Simulation summary

## Li2Sn (Fm-3m), on the lattice of Mg2Sn
LDA (VWN) results
density of states within about 0.2 eV of the Fermi energy: 0.735 states/eV per atom
average Fermi velocity: 5.870 10⁵ m/s

## monoclinic Co₅PdNi intermetallic (Cm, No. 8), +1% biaxial strain in the (001) plane
DFT-PBE results
density of states within about 0.2 eV of the Fermi energy: 1.147 states/eV per atom
spin polarisation near the Fermi level: -73.74 %
maximum local spin moment: 1.786 μB
strain-induced change in total energy: 1.882 meV atom⁻¹
mean in-plane stress (negative in compression): 2.583 GPa